{"compound": "a 6-atom Bi cluster on bare CoSi2(111), ending in a Si-Co-Si trilayer", "system": "lowest heaped or upright form", "method": "r²SCAN+rVV10", "smallest Bi-Bi separation within the cluster [Å]": 3.00, "shortest distance to a surface Co atom [Å]": 2.66, "net atomic charge summed over the cluster, Bader method [e]": 0.67, "cluster net spin magnetic moment from Hirshfeld analysis [μ_B]": 0.0, "E_adh (vs. isolated cluster at its as-adsorbed geometry, positive if bound) [eV]": 12.39}